First-principles data

When Ga2Al4N5P (P3m1) (+1.5% biaxial strain in the (11-20) plane) is calculated with r2SCAN, the near-Fermi-level density of states (DOS, window half-width ≈ 0.4 eV) is 0.046 states/eV per atom, the ΔE vs. the undeformed cell is 5.955 meV atom⁻¹ and the mean in-plane stress (negative in compression) is 5.236 GPa. When AuBa2N (R3m) is calculated with HSE06, the ΔEf is -0.5 eV per atom. When Ru3TiSc2Si3 (Amm2) is calculated with mBEEF, the near-Fermi-level density of states (DOS, window half-width ≈ 0.2 eV) is 0.312 states/eV per atom. We ran PBEsol on TiIn2F6 (C2/m) (shear strain of +3% between the [001] and [010] directions) and found that its ΔE vs. the undeformed cell is 0.149 meV atom⁻¹ and its shear stress component is 0.091 GPa. When SnPt2ZrCa (I-4m2) is calculated with PET-OMat-S (machine-learned potential), the lowest optical phonon frequency at Γ (imaginary shown as negative) is 74.80 cm^-1. When CaAs2O6 (C2/m) is calculated with optPBE-vdW, the calculated smallest valence-to-conduction band gap at the same k-point is 2.682 eV. When CrNb6 (C2/m) is calculated with N12, the near-Fermi-level density of states (DOS, window half-width ≈ 0.2 eV) is 1.219 states/eV per atom. We ran PET-OMat-S (machine-learned potential) on GaAl3Mo4Zr4 (Amm2) (under biaxial strain of -1.2% in the (001) plane) and found that its average volume per atom is 18 Å3/atom. When Na2CdZn3AlGaSe8 (P1) (on the lattice of Na2CdZn3AlGaS8) is calculated with PBEsol, the mean nearest-neighbor separation is 2.400 Å and the d_avg (Se site to first-shell neighbours) is 2.459 Å. When SrYNO (P4/mmm) is calculated with TM, the average volume per atom is 16 Å3/atom. When CsHI2 (I4/mcm) is calculated with HSE06, the lowest optical phonon frequency at Γ (imaginary shown as negative) is 20.49 cm^-1. When ScGe (scandium monogermanide) (Cmcm) (shear strain of +4.5% between the [001] and [100] directions) is calculated with HISS, the calculated band gap is 0.0 eV. When ScZnCsF6 (P312) is calculated with r2SCAN (remark: doubtful), the directionally averaged hole effective mass (harmonic mean) is 6.869 m0. We ran LDA on Sr2SeF2 (I4/mmm) and found that its Hill shear modulus is 29.40 GPa, its E_Hill is 76.08 GPa, its second-order elastic constant C11 is 127.6 GPa, its second-order elastic constant C12 is 23.37 GPa and its second-order elastic constant C13 is 35.59 GPa. We ran PET-OMat-S (machine-learned potential) on Sc2InYN4 (R3m) and found that its Hill shear modulus is 105.0 GPa, its E_Hill is 262.0 GPa, its second-order elastic constant C11 is 339.4 GPa, its second-order elastic constant C12 is 104.4 GPa, its second-order elastic constant C13 is 84.48 GPa and its second-order elastic constant C33 is 333.6 GPa. We ran PBEsol on AuKSe2 (P4/mbm) (under biaxial strain of -2% in the (100) plane) and found that its ΔE vs. the undeformed cell is 4.351 meV atom⁻¹ and its mean in-plane stress (negative in compression) is -1.308 GPa. We ran r2SCAN on Ge2Sn5Si (Cmm2) ((001) in-plane biaxial strain of +3%, no out-of-plane cell relaxation) (remark: without LO-TO splitting) and found that its highest Γ-point phonon frequency is 316 cm^-1. We ran HSE06 on TaRuFe4 (F-43m) and found that its net magnetization is 2.1 μB/atom. We ran r2SCAN+D3(BJ)-ATM on Nb3TaN4O4 (P1) and found that its ⟨ε∞⟩ is 9.033 and its long-wavelength index of refraction (isotropic average) is 3.006. When Cd2MgO3 (P-3m1) (under biaxial strain of +0.75% in the (0001) plane) is calculated with N12, the ΔE vs. the undeformed cell is 0.802 meV atom⁻¹ and the mean in-plane stress (negative in compression) is 1.740 GPa. When Zr2CrMn2Fe (C2/m) is calculated with r2SCAN+rVV10 (remark: doubtful), the near-Fermi-level density of states (DOS, window half-width ≈ 0.2 eV) is 0.652 states/eV per atom, the spin polarization near the Fermi level is 35.19 % and the maximum local spin moment is 3.055 Bohr magnetons. When Cd2La3 (I4/mmm) is calculated with r2SCAN+SOC, the near-Fermi-level density of states (DOS, window half-width ≈ 0.4 eV) is 1.104 states/eV per atom. When PtRu4Ti3 (Pmmm) is calculated with WC, the calculated band gap is 0.0 eV. We ran r2SCAN on Pd6Ti2ZrMg3 (Immm) and found that its lowest optical phonon frequency at Γ (imaginary shown as negative) is 57.56 cm^-1.